Crystal	Space group	System	Theory	Remark	Result
BaBr2F8 (barium tetrafluorobromate)	I-4, no. 82	neutral vacant Ba site (8-fold site), supercell of 44 atoms	r2SCAN+rVV10	-	M_tot per cell 2 Bohr magnetons; maximum site-projected spin moment 0.082 Bohr magnetons
angelellite (Fe4As2O11)	-	Mn substitutional on Fe (site 2 of 2), site fraction 1/8	TM	not the ground state	M_tot per cell 35 Bohr magnetons; maximum site-projected spin moment 4.051 Bohr magnetons
GdAlO3 (gadolinium aluminate)	R-3c, no. 167	neutral Gd antisite on the Al site, supercell of 40 atoms	HSE06	-	M_tot per cell 63 Bohr magnetons; maximum site-projected spin moment 6.850 Bohr magnetons
Ba2 O6 Sn1 Ti1	Pmm2, no. 25	H substitutional on O (site 2 of 5), with 4.17% hydrogen	TASK	doubtful: the moment doesn't fit the electron count, so bands are partly filled on this k-mesh	M_tot per cell 0.703 Bohr magnetons; maximum site-projected spin moment 0.259 Bohr magnetons
B2 O6 Pt1 Sr1	R-3, no. 148	Ge substitutional on B, with 25% germanium	LDA	-	M_tot per cell 0.976 Bohr magnetons; maximum site-projected spin moment 0.201 Bohr magnetons
ordered Sc0.5In0.5N	P3m1, no. 156	Pb substitutional on Sc (site 1 of 3), site fraction 1/9	r2SCAN	doubtful: the moment doesn't fit the electron count, so bands are partly filled on this k-mesh	M_tot per cell 0.875 Bohr magnetons; maximum site-projected spin moment 0.127 Bohr magnetons
CuTa2O6 (copper(II) tantalate)	P-1, no. 2	Ti substitutional on Ta, site fraction 1/8	r2SCAN	not the ground state; doubtful: two programs disagree under PBEsol	M_tot per cell 3 Bohr magnetons
delafossite YCuO2	R-3m	Ta substituting for Y, 1 in 7	PBEsol	doubtful	M_tot per cell 0.444 Bohr magnetons; maximum site-projected spin moment 0.326 Bohr magnetons